When CHA zeolite SiO2 containing 7 –CF2– linkages is calculated with PBE-D3, the elastic stiffness under uniform volumetric strain is 28.4 GPa, the low-frequency dielectric constant is 3.20 and the mass per unit volume is 1.78 g cm⁻³.